Calculated properties

amorphous SiO₂ with a methylated surface, used as a model of SiOCH, having 2.8 Si-CH₃ and 1.4 OH per square nanometer, reaction Ru(tmm)(CO)3 → Ru(tmm)(CO)2* + CO (Ru(tmm)(CO)3 = tricarbonyl(trimethylenemethane)ruthenium) at a full inhibitor layer of butanoic acid (bound by nPrCOOH + OH* → C4H7O2* + H2O; 0.7 per nm²), 1.45 nm² periodic slab, gas held at 10 Pa by transition-state theory on rev-vdW-DF2//r2SCAN+rVV10 (remark: not checked against measurements; one patch of a glass that a learned potential made; the slab may have a lower form; with estimated vibrations) -> Arrhenius activation energy of the gaseous product's desorption step, 250 °C 0.14 eV, log10 k_des (k_des in s⁻¹) for the gaseous product at 250 °C 12.7
OH/NH-covered β-Si₃N₄(0001), with 6.0 OH nm⁻² and 6.0 NH nm⁻², reaction O-H* + SiMe2(NMe2)2 → O-SiMe2(NMe2)* + HNMe2 (SiMe2(NMe2)2 = bis(dimethylamino)dimethylsilane), 1.50 nm² periodic slab, gas held at 10 Pa by transition-state theory on r2SCAN+rVV10 (remark: not checked against measurements; the slab has a lower form) -> Arrhenius activation energy of the gaseous product's desorption step, 250 °C 0.79 eV, log10 of the frequency factor for desorption of the gaseous product in s⁻¹ at 250 °C 16.6, log10 k_des (k_des in s⁻¹) for the gaseous product at 250 °C 9.0
amorphous HfO₂ surface with an OH density of 6.7 nm⁻², reaction O-H* + Ru(EtCp)2 → O-Ru(EtCp)* + EtCpH (Ru(EtCp)2 = bis(ethylcyclopentadienyl)ruthenium) at a full inhibitor layer of trimethoxy(propyl)silane (bound by Si(nPr)(OMe)3 + H* → SiC5H13O2* + CH4O; 2.5 per nm²), less one molecule per cell,, 1.19 nm² periodic slab, gas held at 10 Pa by transition-state theory on optB88-vdW//r2SCAN+rVV10 (remark: not checked against measurements; a surface atom is drawn up, over an unknown barrier; one patch of a glass that a learned potential made; the separated products may be too high; with estimated vibrations) -> Arrhenius activation energy of the gaseous product's desorption step, 250 °C 1.35 eV, log10 k_des (k_des in s⁻¹) for the gaseous product at 250 °C 5.7
amorphous Al₂O₃ surface with an OH density of 7.2 nm⁻², reaction O-H* + Ru(EtCp)2 → O-Ru(EtCp)* + EtCpH (Ru(EtCp)2 = bis(ethylcyclopentadienyl)ruthenium) at a full inhibitor layer of bis(dimethylamino)dimethylsilane (bound by SiMe2(NMe2)2 + H* → SiC4H12N* + C2H7N; 1.8 per nm²), less one molecule per cell,, 1.11 nm² periodic slab, gas held at 10 Pa by transition-state theory on optB88-vdW//r2SCAN+rVV10 (remark: not checked against measurements; one patch of a glass that a learned potential made; the slab has a lower form; with estimated vibrations) -> Arrhenius activation energy of the gaseous product's desorption step, 250 °C 1.05 eV, log10 k_des (k_des in s⁻¹) for the gaseous product at 250 °C 10.1